Computed values

| Crystal | Case | Theory | Remark | Result |
|---|---|---|---|---|
| (101) face of alpha-cristobalite SiO2 carrying 4.9 hydroxyls per square nanometre as single silanols | surface O atom (bonded to Si, and to Si of the adsorbate; 0.4 Å below the adsorbate-free surface's top heavy atom) beside the adsorbed product of the step O-H* + SiPh(OMe)3 → O-Si(OMe)3* + C6H6, coverage 0.61 per nm² | PBEsol ΔSCF on r²SCAN+rVV10 geometries | its lab check passed, but had no case like this; the product may have lower forms | core-level O 1s binding energy (from the vacuum level of the adsorbate-free surface, calibrated to one measured line) 538.18 eV; core-level O 1s binding-energy shift (relative to the substrate's own line) 0.23 eV |
| hydroxylated alpha-phase Al2O3 (0001) with 15.3 × 10¹⁴ bridging OH groups per cm² | surface O atom (bonded to 2 Al, and to Zr of the adsorbate; level with the adsorbate-free surface's top heavy atom; one of 2 alike) beside the adsorbed product of the step O-H* + O-ZrCl3* → (O)2ZrCl2* + HCl (earlier: ZrCl4 binds at O-H and loses Cl as HCl), coverage 0.73 per nm² | HSE06 ΔSCF on r²SCAN+rVV10 geometries | its lab check passed, but had no case like this; the product may have lower forms | core-level O 1s binding energy (from the vacuum level of the adsorbate-free surface, calibrated to one measured line) 534.10 eV; core-level O 1s binding-energy shift (relative to the substrate's own line) -0.06 eV |
| Mo(110)-(2×1) with 0.5 ML of O in threefold hollow sites | O atom (in CHO2; bonded to C, and to 2 Mo of the surface) of reacted HCOOH (split into CHO2 (on Mo) and H (on O)), coverage 0.89 per nm² | r²SCAN ΔSCF on r²SCAN+rVV10 geometries | other products may be lower | core-level O 1s binding energy (from the Fermi level, calibrated to one measured line) 532.14 eV |
| amorphous HfO2 with 6.7 OH groups/nm² | surface O atom (bonded to 3 Hf; 3.9 Å below the adsorbate-free surface's top heavy atom) beside intact adsorbed HfCp(NMe2)3, coverage 0.84 per nm² | r²SCAN ΔSCF on r²SCAN+rVV10 geometries | its lab check passed, but had no case like this; one small patch, and a learned potential made the glass; at best metastable, as a reacted form is lower; a bond of the surface opens | core-level O 1s binding energy (from the vacuum level of the adsorbate-free surface, calibrated to one measured line) 534.27 eV; core-level O 1s binding-energy shift (relative to the substrate's own line) -0.08 eV; initial-state part of the O 1s shift (relative to the substrate's own line) -0.14 eV; final-state (screening) part of the O 1s shift (relative to the substrate's own line) 0.06 eV |
| Ir(111), with a quarter layer of O in fcc hollows (2×2) | surface O atom (bonded to 2 Ir, and to Ru of the adsorbate; 0.4 Å above the adsorbate-free surface's top heavy atom) beside the adsorbed product of the step RuCp2 → Ru(C5H5)* + C5H5*, coverage 0.98 per nm² | RPBE ΔSCF on r²SCAN+rVV10 geometries | its lab check passed, but had no case like this; the product may have lower forms | core-level O 1s binding energy (from the Fermi level, calibrated to one measured line) 529.95 eV |
| Si(100)-(2×1) slab with one NH2 at the same end of every dimer in a row and one H at the opposite end | O atom (in Cl2MoO; bonded to Mo) of reacted MoO2Cl2 (split into Cl2MoO (on N) and O (on Si)), coverage 0.85 per nm² | r²SCAN ΔSCF on r²SCAN+rVV10 geometries | its lab check passed, but had no case like this; other products may be lower | core-level O 1s binding energy (from the vacuum level of the adsorbate-free surface, calibrated to one measured line) 534.85 eV |
| Ru(0001)-p(2×2)-O (θ = 1/4, hcp sites) | surface O atom (bonded to 3 Ru, and to Ru of the adsorbate; 0.2 Å above the adsorbate-free surface's top heavy atom) beside the adsorbed product of the step RuCp2 → Ru(C5H5)* + C5H5*, coverage 0.99 per nm² | r²SCAN ΔSCF on r²SCAN+rVV10 geometries | its lab check passed, but had no case like this; the product may have lower forms | core-level O 1s binding energy (from the Fermi level, calibrated to one measured line) 530.89 eV |
| clean m-ZrO2(-111) | surface O atom (bonded to H and 2 Zr; 0.1 Å above the adsorbate-free surface's top heavy atom) beside reacted HBr (split into Br (on Zr) and H (on O)), coverage 0.75 per nm² | r²SCAN ΔSCF on r²SCAN+rVV10 geometries | its lab check passed, but had no case like this; other products may be lower | core-level O 1s binding energy (from the vacuum level of the adsorbate-free surface, calibrated to one measured line) 536.65 eV; core-level O 1s binding-energy shift (relative to the substrate's own line) 1.50 eV; initial-state part of the O 1s shift (relative to the substrate's own line) 0.37 eV; final-state (screening) part of the O 1s shift (relative to the substrate's own line) 1.13 eV |
| clean a-InGaZnO4 slab | surface O atom (bonded to 2 Zn, and to Cl of the adsorbate; 0.9 Å below the adsorbate-free surface's top heavy atom) beside reacted Cl2 (split into Cl (on Zn) and Cl (on O and Zn)), coverage 0.86 per nm² | r²SCAN ΔSCF on r²SCAN+rVV10 geometries | its lab check passed, but had no case like this; one small patch, and a learned potential made the glass; other products may be lower; less sure, as electrons probably drifted into a level that the hole pulls down | core-level O 1s binding energy (from the vacuum level of the adsorbate-free surface, calibrated to one measured line) 538.27 eV; core-level O 1s binding-energy shift (relative to the substrate's own line) 2.24 eV; final-state (screening) part of the O 1s shift (relative to the substrate's own line) 0.15 eV |